SOGGA gives a neutral Ag-on-Pt antisite (Ag<sub>Pt</sub>) (site 3 of 3) in Pt<sub>5</sub>AgZn<sub>4</sub> (P4/mmm) (40 atoms/cell) a density of electronic states g(E) within roughly 0.4 eV on either side of the Fermi level of 0.260 states/eV per atom.
r2SCAN predicts that a neutral W-on-Ta antisite (W<sub>Ta</sub>) in TaW<sub>5</sub>Mo<sub>2</sub> (Pbam) (32 atoms/cell) has a density of electronic states g(E) within roughly 0.4 eV on either side of the Fermi level of 0.430 states/eV per atom.
r2SCAN+rVV10 gives MoPtNi<sub>4</sub> (F-43m) a density of electronic states g(E) within roughly 0.4 eV on either side of the Fermi level of 0.944 states/eV per atom.
r2SCAN predicts that a P dopant on a S site (P<sub>S</sub>) in Ag<sub>3</sub>GeS<sub>4</sub> (I-42m) (1/16 substitution) has a density of electronic states g(E) within roughly 0.4 eV on either side of the Fermi level of 0.508 states/eV per atom.